Calculated properties

## amorphous SiO2 surface bearing 1.4 free OH groups per square nanometer, etch step (*O)2SiF2 + Cl2(g) → (*O)SiClF2 + *OCl (Cl2 breaking the Si-O back bond; once the site has reacted with 1 HF), Si center, neighbors before reaction F (1.58 Å), F (1.58 Å), O (1.59 Å) and O (1.60 Å), scission of the 1.59 Å bond, 1.45 nm² cell
transition-state theory on HSE06-D3(BJ)//r²SCAN+rVV10 with a ωB97M-V cluster correction results
remark: r2SCAN+rVV10 missed its lab check on barriers; a lower path may exist; one patch of a glass that a learned potential made; one site of one small amorphous model; the surface is metastable, as it has a lower form
log10 of the rate of crossing the barrier in s⁻¹ (from the gas at 1 Torr, per free site, 25 °C): -53.6
log10 of the rate of crossing the barrier in s⁻¹ (from the gas at 1 Torr, per free site, 250 °C): -29.7
log10 of the rate of crossing the barrier in s⁻¹ (from the gas at 1 Torr, per free site, 600 °C): -16.9
log10 of the rate constant of crossing the barrier in s⁻¹ (from the adsorbed state, 25 °C): -49.8
log10 of the rate constant of crossing the barrier in s⁻¹ (from the adsorbed state, 250 °C): -23.5
log10 of the rate constant of crossing the barrier in s⁻¹ (from the adsorbed state, 600 °C): -9.4